Simulation summary

## Mg-substituted polar orthorhombic HfO2 with Mg on 3.12% of cation sites and 1.56% of the O sites vacant to compensate it, film orientation (111), biaxial strain +3%, one Hf31MgO63 SQS, switching path: uniform, polar ↔ spacer layer swap
r2SCAN results
remark: the same calculation in r2SCAN+rVV10 missed its lab check; another path to the same state is lower; real films switch at far lower fields
intrinsic coercive field from the path's steepest slope (forward): 11.4 MV/cm
intrinsic coercive field from the path's steepest slope (backward): 8.6 MV/cm

## Y- and Nb-codoped o-HfO2 (Pca2₁), Y at 12.5% and Nb at 12.5% of the cation sublattice, mechanically free, single SQS configuration Hf24Y4Nb4O64, uniform polarization flip, spacer layers turn polar and polar layers turn into spacers
r2SCAN+rVV10 results
remark: this method missed its lab check; another path to the same state is lower; real films switch at far lower fields
intrinsic coercive field from the path's steepest slope (forward): 12.1 MV/cm
intrinsic coercive field from the path's steepest slope (backward): 12.5 MV/cm

## Al- and Ta-codoped o-HfO2 (Pca2₁), Al at 6.25% and Ta at 6.25% of the cation sublattice, mechanically free, single SQS configuration Hf28Al2Ta2O64, uniform polarization flip, spacer layers turn polar and polar layers turn into spacers
PBEsol results
remark: the same calculation in r2SCAN+rVV10 missed its lab check; real films switch at far lower fields
intrinsic coercive field from the path's steepest slope (forward): 12.1 MV/cm
intrinsic coercive field from the path's steepest slope (backward): 11.6 MV/cm

## Gd- and Nb-codoped o-HfO2 (Pca2₁), Gd at 6.25% and Nb at 6.25% of the cation sublattice, mechanically free, single SQS configuration Hf28Gd2Nb2O64, uniform polarization flip, spacer layers turn polar and polar layers turn into spacers
LDA results
remark: the same calculation in r2SCAN+rVV10 missed its lab check; another path to the same state is lower; real films switch at far lower fields
intrinsic coercive field from the path's steepest slope (forward): 18.4 MV/cm
intrinsic coercive field from the path's steepest slope (backward): 19.0 MV/cm

## Zr-doped wurtzite GaN with Zr on 18.8% of cation sites and charge-compensating vacancies on 6.25% of cation sites, unstressed, one Ga36Zr9N48 SQS, uniform polarity inversion across the flat-layer hexagonal state
LDA results
remark: the same calculation in r2SCAN+rVV10 missed its lab check; includes an atom's hop to another site; real films switch at far lower fields
intrinsic coercive field from the path's steepest slope (forward): 39.8 MV/cm
intrinsic coercive field from the path's steepest slope (backward): 26.8 MV/cm

## wurtzite Al0.75Sc0.25N doped with 16.7% Ga on the cation sites, film orientation (0001), biaxial strain -2%, one Al28Sc12Ga8N48 SQS, switching path: uniform, via layered hexagonal
PBEsol results
remark: the same calculation in r2SCAN+rVV10 missed its lab check; real films switch at far lower fields
intrinsic coercive field from the path's steepest slope (forward): 34.4 MV/cm
intrinsic coercive field from the path's steepest slope (backward): 34.4 MV/cm

## wurtzite Al0.75Sc0.25N doped with 16.7% Y on the cation sites, film orientation (0001), biaxial strain -3%, one Al28Sc12Y8N48 SQS, switching path: uniform, via layered hexagonal
r2SCAN+rVV10 results
remark: this method missed its lab check; real films switch at far lower fields
intrinsic coercive field from the path's steepest slope (forward): 41.6 MV/cm
intrinsic coercive field from the path's steepest slope (backward): 41.1 MV/cm

## Sr-substituted polar orthorhombic HfO2 with Sr on 3.12% of cation sites and 1.56% of the O sites vacant to compensate it, (111) film, -1% biaxial strain, Hf31SrO63 SQS cell, homogeneous polarization switching via the tetragonal phase
r2SCAN+rVV10 results
remark: this method missed its lab check; the tetragonal structure is distorted; real films switch at far lower fields
intrinsic coercive field from the path's steepest slope (forward): 20.3 MV/cm
intrinsic coercive field from the path's steepest slope (backward): 13.4 MV/cm

## substoichiometric polar Pca2_1 HfO2 with uncompensated oxygen vacancies occupying 4.69% of the O sublattice, stress: 0, cell: Hf32O61, polarization switching: homogeneous, path: via tetragonal
r2SCAN results
remark: the same calculation in r2SCAN+rVV10 missed its lab check; real films switch at far lower fields
intrinsic coercive field from the path's steepest slope (forward): 18.7 MV/cm
intrinsic coercive field from the path's steepest slope (backward): 18.5 MV/cm

## orthorhombic Pca2_1 Hf0.5Zr0.5O2:Al (6.25% of cation sites) with compensating vacancies on 1.56% and additional uncompensated vacancies on 3.12% of the O sites, zero external stress, single Hf15Zr15Al2O61 SQS cell, concerted ferroelectric switching by O migration across the cation layers via Pbcm
LDA results
remark: the same calculation in r2SCAN+rVV10 missed its lab check; real films switch at far lower fields
intrinsic coercive field from the path's steepest slope (forward): 18.3 MV/cm
intrinsic coercive field from the path's steepest slope (backward): 14.7 MV/cm

## polar orthorhombic (Pca21) HfO2 with Si on 6.25% of the cation sites, (111) film at -1% biaxial strain, one quasi-random Hf30Si2O64 cell, uniform polarization reversal with the polar and spacer layers swapping roles
PBEsol results
remark: the same calculation in r2SCAN+rVV10 missed its lab check; another path to the same state is lower; real films switch at far lower fields
intrinsic coercive field from the path's steepest slope (forward): 8.9 MV/cm
intrinsic coercive field from the path's steepest slope (backward): 8.9 MV/cm

## wurtzite-type GaN substituted with beryllium on 12.5% of the cation sites and compensating nitrogen vacancies on 4.17% of the nitrogen sites, unstressed, one Ga42Be6N46 SQS, uniform polarity inversion across the flat-layer hexagonal state
LDA results
remark: the same calculation in r2SCAN+rVV10 missed its lab check; real films switch at far lower fields
intrinsic coercive field from the path's steepest slope (forward): 43.6 MV/cm
intrinsic coercive field from the path's steepest slope (backward): 40.2 MV/cm